Calculated properties

Crystal & Symmetry & System & Method & Remark & Calculated energy gap [eV] \\
\hline
hexagonal In$_4$Co$_2$Y$_3$ & P$\bar{6}$, no. 174 & - & AM05 & - & 0.00 \\
tetragonal Cu$_5$TiAs & P4/mmm, no. 123 & lattice parameters set to TiNi$_5$As values & r2SCAN & - & 0.00 \\
tetragonal Ni$_5$TiAs & P4/mmm, no. 123 & - & vdW-DF2 & - & 0.00 \\
tetragonal Al$_5$AgTi$_4$ & P4/mmm, no. 123 & uniaxial strain ε = +2.4% along [001] & LDA+SOC & - & 0.00 \\
cubic NbScSr$_2$O$_6$ & Fm$\bar{3}$m, no. 225 & - & HSE06 & - & 4.33 \\
trigonal ordered Hg$_{0.375}$Zn$_{0.625}$S$_{0.75}$Se$_{0.25}$ & P3m1, no. 156 & biaxially strained by -1.6% in the (0001) plane & optPBE-vdW & - & 0.00 \\
tetragonal Ir$_2$UGe$_2$ & I4/mmm, no. 139 & biaxially strained by +2% in the (001) plane & PBEsol & not the ground state & 0.00 \\
Mn2SiGe & P21 & +0.8% biaxial strain in the (001) plane & HSE06 & - & 0.00 \\
tetragonal ordered PbS$_{0.25}$Se$_{0.25}$Te$_{0.5}$ & P4mm, no. 99 & - & HSE06 & - & 0.82 \\
orthorhombic GaCsTe$_2$ & Ama2, no. 40 & shear strain of +2.25% between the [100] and [001] directions & PBEsol & - & 1.26 \\
orthorhombic PF$_3$ & Ama2, no. 40 & biaxially strained by -0.75% in the (100) plane & HSE06+D3 & - & 7.27 \\
tetragonal CoCr$_4$Zr & P4/mmm, no. 123 & - & r2SCAN & doubtful & 0.00 \\